Calculated properties

| crystal | symmetry | method | calculated VBM–CBM gap [eV] | experimental value |
|---|---|---|---|---|
| CuAl2(SeO3)4 | No. 14 | HSE | 4.03 | - |
| Sb5O7I | No. 190 | HSE | 3.47 | Sb5O7I (2MC, P21/c): optical gap = 3.3 eV (single crystal, 298 K, optical absorption edge) |
| Cs2PuI2Cl4 | C2/m | r2SCAN+U | 1.16 | - |
| Na6CdGe2 | No. 12 | r²SCAN | 0.00 | - |
| CrTa2F12 | No. 2 | HSE | 3.55 | - |
| C5H7N3O2 | No. 2 | HSE | 5.17 | - |
| Na2Sr3Br8 | No. 12 | HSE | 5.54 | - |
| BaMg2Ga2N4 | No. 8 | HSE | 3.15 | - |
| Sr3PdSn3Ge2 | No. 189 | HSE | 0.00 | - |
| RbAgGa2Br8 | No. 147 | HSE | 3.74 | - |
| Nb3Mo | No. 225 | r²SCAN | 0.00 | - |
| Na2BaHfF8 | No. 10 | HSE | 7.20 | - |
| La4CoBi | No. 12 | r²SCAN | 0.00 | - |
| RbLuO2 | No. 194 | HSE | 5.17 | - |
| ZrTe5 | No. 63 | HSE | 0.00 | optical gap = 0.07 eV (single crystal, sample B, sample-dependent absorption onset, optical conductivity) |
| YPd4Si | No. 65 | r²SCAN | 0.00 | - |
| Ni7Rh2Cu2 | P-1 | r²SCAN | 0.00 | - |
| CoNi14Pt | Amm2 | r²SCAN | 0.00 | - |
| La6Zn23Ge | No. 225 | r²SCAN | 0.00 | - |
| Fr2KMoF6 | No. 225 | HSE | 4.02 | - |
| CuFeCm2O6 | No. 14 | HSE | 1.60 | - |
| Rb2B4O7 | P-1 | HSE | 6.38 | - |
| Ta2PdSe4S2 | No. 12 | HSE | 0.00 | - |
| SrPdBi2 | No. 63 | r2SCAN+rVV10 | 0.00 | - |
| Ba3Ta2O8 | No. 166 | HSE | 6.06 | - |
| Na3CaMg3AlF14 | No. 166 | HSE | 9.34 | - |
| YCuMgTe3 | No. 11 | HSE | 1.01 | - |
| La3Mg2Rh3 | P63/mcm | r²SCAN | 0.00 | - |
| Tl4CdI6 | No. 128 | HSE | 2.61 | band gap = 2.8 eV |
| ThNb3O9 | No. 11 | r²SCAN | 0.00 | - |
| LiHgI | No. 63 | r2SCAN+rVV10 | 1.46 | - |
| SrMgSe2 | No. 166 | r2SCAN+rVV10 | 2.74 | - |